a-InGaZnO4 at a low density of 5.24 g/cm³, O atom (bonded to 1 Ga and 3 Zn; 3.21 Å from the defect) at interstitial H (charge +1; as a hydroxyl; nearest metals Zn at 2.4 Å, In at 2.6 Å, Zn at 2.6 Å, Zn at 2.8 Å and In at 2.9 Å)
functional: r2SCAN meta-GGA
remark: such values missed their lab check; a learned potential made the glass
¹⁷O NMR quadrupolar coupling parameter C_Q: 3.40 MHz
ηQ: 0.81

amorphous In-Ga-Zn oxide (In:Ga:Zn = 3:1:2), O atom (bonded to 1 In, 1 Ga and 1 Zn; to 1 In, 2 Ga and 1 Zn without the defect; 2.74 Å from the defect) at an O vacancy (charge +2; the missing O was bonded to 2 In and 1 Zn; nearest metals Zn at 2.0 Å, In at 2.3 Å, In at 2.6 Å, Ga at 3.2 Å and Zn at 3.3 Å)
functional: r2SCAN meta-GGA
remark: such values missed their lab check; a learned potential made the glass
¹⁷O NMR quadrupolar coupling parameter C_Q: 4.16 MHz
ηQ: 0.52

amorphous In-Ga-Zn-O (In:Ga:Zn = 1:3:2), O atom (bonded to 4 Zn; 2.89 Å from the defect) at interstitial H (charge -1; as a hydroxyl; nearest metals Ga at 2.4 Å, Ga at 2.5 Å, Zn at 2.6 Å, Zn at 2.7 Å and In at 2.8 Å)
functional: LAK on r2SCAN geometries
remark: such values missed their lab check; a learned potential made the glass; metals trap two of the electrons, and in HSE06 such forms are almost never as stable as charge +1
¹⁷O NMR quadrupolar coupling parameter C_Q: -2.05 MHz

amorphous indium-zinc oxide (1:3 In:Zn), O atom (bonded to 2 In and 2 Zn; 2.11 Å from the defect) at an O vacancy holding two H (charge +2; as one H on metal and a hydroxyl; the missing O was bonded to 3 In and 1 Zn; nearest metals Zn at 2.1 Å, In at 2.1 Å, In at 2.2 Å, In at 2.7 Å and Zn at 2.8 Å)
functional: r2SCAN meta-GGA
remark: such values missed their lab check; a learned potential made the glass
¹⁷O NMR quadrupolar coupling parameter C_Q: 2.55 MHz
ηQ: 0.67

amorphous In-Ga-Zn-O (In:Ga:Zn = 1:2:1), O atom (bonded to 2 Ga and 1 Zn at 1.82 to 2.00 Å), defect-free, quenched sample 4
functional: HSE06 on r2SCAN geometries
remark: such values missed their lab check; a learned potential made the glass
¹⁷O NMR quadrupolar coupling parameter C_Q: 5.45 MHz

amorphous In-Ga oxide (In:Ga = 3:1), O atom (bonded to 3 In and 1 Ga at 1.86 to 2.38 Å), defect-free, quenched sample 3
functional: r2SCAN with semicore states
remark: such values missed their lab check; a learned potential made the glass
¹⁷O NMR quadrupolar coupling parameter C_Q: 2.03 MHz

amorphous form of In2O3, O atom (neighbours In at 2.07 Å (which has 5 O), In at 2.08 Å (6 O), In at 2.10 Å (5 O); 2.94 Å from the defect) at an O vacancy (charge +2; the missing O was bonded to 3 In; nearest metals In at 2.4 Å, In at 2.6 Å, In at 2.8 Å, In at 3.8 Å and In at 3.9 Å)
functional: r2SCAN meta-GGA
remark: such values missed their lab check; a learned potential made the glass
¹⁷O NMR quadrupolar coupling parameter C_Q: 5.99 MHz
ηQ: 0.47

amorphous In-Ga-Zn-O (In:Ga:Zn = 1:1:2), O atom (of a hydroxyl; neighbours Ga at 1.95 Å (which has 4 O), Zn at 2.01 Å (4 O), In at 2.35 Å (5 O); H at 0.981 Å; 0.98 Å from the defect) at interstitial H (charge +1; as a hydroxyl; nearest metals Ga at 2.5 Å, Zn at 2.6 Å, Zn at 2.6 Å, Ga at 2.7 Å and In at 2.7 Å)
functional: HSE06 on r2SCAN geometries
remark: such values missed their lab check; a learned potential made the glass
¹⁷O NMR quadrupolar coupling parameter C_Q: -5.70 MHz
ηQ: 0.37